First-principles data

At the r²SCAN+rVV10 level, a sheet of SnO (Pmn21) (2 layers) shows a mean distance to the nearest neighbour of 2.123 Å, a height between the outermost atoms of 8.502 Å and a mean spacing of the layers of 5.837 Å.

According to GGA-PBE, Ba3HfO5 (I4/mcm) has a formation energy of -2.87 eV/atom.

According to GGA-PBE, a (100) film of AgIn (about 7 Å thick (on the ordered crystal's own axes)) has a density of states within about 0.2 eV of the Fermi level of 0.428 states/eV per atom.

At the PBE+D3(BJ) level, TiSnS2Se2 (P3m1) shows an elastic constant C33 of 39.61 GPa and an elastic constant C44 of 9.98 GPa.

According to GGA-PBE, Ga7P5As2 (Cm) has a lattice constant a of 6.825 Å, a lattice constant b of 3.940 Å and a lattice constant c of 22.65 Å.

At the GGA-PBE level, the (010) face of lautite (CuAsS) (7.7 Å thick) shows a density of states within about 0.2 eV of the Fermi level of 0.317 states/eV per atom.

According to LDA, a sheet of TiSn4S10 (C2/m) (2-layer stack) has an ionization potential of 6.61 eV.

According to GGA-PBE, a (10-10) film of La (about 10 Å thick, with Y for the outermost La) has a work function of 3.27 eV.

According to MS2, neutral antisite platinum on the palladium sublattice (Pt_Pd) in Ir2PtPdSi4 (Pm) (periodic cell with 32 atoms) has a density of states within about 0.4 eV of the Fermi level of 0.159 states/eV per atom.

At the SevenNet-0 (machine-learned potential) level, LuBa2Cu3O6 (P4/mmm) shows a formation energy of -1.94 eV/atom.

According to LDA, a sheet of SnBiSbTe4 (R3m) (2-layer stack) (remark: doubtful) has an electron affinity of 4.63 eV.

According to MEAM (force field), Co3Fe (Pm-3m) has a volume of 11.3 Å³/atom.

According to PET-OMAD-S (machine-learned potential), the (110) surface of Cs2NiF6 (Fm-3m) (9.4 Å film) has a surface energy of 0.15 J/m2.

According to GGA-PBE, the (0001) face of ordered Sn0.5Ge0.5 (R-3m) (H-passivated thin film, t = 21.5 Å) has a work function of 4.62 eV.

According to GGA-PBEsol, the (110) surface of CoNiAl2 (Pmm2) (8.7 Å film) (remark: doubtful: it includes the strain energy of another functional's geometry) has a surface energy of 1.56 J/m2.

At the r²SCAN level, a neutral missing tungsten atom (v_W) (site 1 of 2) in Zr2W2C3 (R3m) (periodic cell with 28 atoms) shows a mean outward shift of the defect site's first shell of neighbours of 0.036 Å and a largest shift of a host atom of 0.259 Å.

According to GGA-PBEsol, the (11-20) face of SnCSi (P3m1) (7.3 Å thick) has a mean distance to the nearest neighbour of 2.066 Å, a distance between the film's outermost nuclei of 6.429 Å and a shortest distance between two atoms of 1.795 Å.

At the SCAN level, RuCoNi3Al5 (Amm2) (remark: doubtful: it includes the strain energy of another functional's geometry) shows a formation energy of -0.79 eV/atom.

According to AM05, the (010) face of Fe2Co (Fmmm) (4.0 Å thick) has a work function of 4.57 eV.

At the GGA-PBE level, the (10-10) face of MgS (P63mc) (3.5 Å thick) shows an ionization potential of 4.73 eV.

According to GGA-PBEsol, the (10-10) face of V2WC3 (P-62c) (12.8 Å thick) has a density of states within about 0.2 eV of the Fermi level of 0.714 states/eV per atom.

According to GGA-PBE, a germanium atom occupying a gallium lattice site (Ge_Ga) (site 3 of 3) in Mg2ScGa3O8 (Cm) (site fraction 1/6) has a lattice constant a of 17.05 Å, a lattice constant b of 3.307 Å, a lattice constant c of 5.728 Å, a mean distance from the doped site to its 5 nearest neighbours of 1.892 Å and a change in volume per atom of 1.145 %.

At the PBE+D3(BJ) level, a bismuth atom occupying a tellurium lattice site (Bi_Te) (site 2 of 4) in TiPtSe2Te2 (P3m1) (doped with 8.33% bismuth) shows a lattice constant a of 3.778 Å, a mean distance from the doped site to its 3 nearest neighbours of 2.737 Å and a change in volume per atom of 0.171 %.

At the AM05 level, the (11-20) face of RbLaO2 (R-3m) (5.6 Å thick) shows an ionization potential of 2.33 eV.

At the GGA-PBE level, the (11-20) surface of TiTa2NbC4 (R3m) (4.7 Å film) shows a density of states within about 0.2 eV of the Fermi level of 0.637 states/eV per atom.

According to SevenNet-l3i5 (machine-learned potential), the (010) face of Ru2CoNi3Al6 (Cmmm) (6.2 Å thick) has a surface energy of 1.66 J/m2.

At the AM05 level, AuIn4 (C2/m) (remark: doubtful: it includes the strain energy of another functional's geometry) shows a formation energy of -0.03 eV/atom.

At the GGA-PBE level, a lead atom occupying an aluminum lattice site (Pb_Al) in ordered In0.5Al0.5P0.5As0.5 (P3m1) (site fraction 1/9) shows a calculated widest gap near the Fermi level of 0.398 eV and a calculated gap between filled and empty levels of 0.000 eV.

According to GFN1-xTB (tight binding), a sulfur atom occupying a selenium lattice site (S_Se) (next to 3 Mo) in TiMoSe4 (P-6m2) (site fraction 1/16) (remark: doubtful: it relaxed to a cell whose proportions differ from the given one's by over 8%) has a density of states within about 0.4 eV of the Fermi level of 0.588 states/eV per atom.

At the GGA-PBEsol level, a neutral missing copper atom (v_Cu) in pyrite-type CuS2 (24-atom simulation cell, S-rich chemical potentials) shows a formation energy of 0.22 eV.

At the LDA level, a sheet of bulk Janus 3R-MoSSe (2-layer stack) (remark: doubtful) shows an ionization potential of 4.68 eV.

According to LAK, the (110) face of rock salt KH (7.9 Å thick) has an ionization potential of 3.65 eV.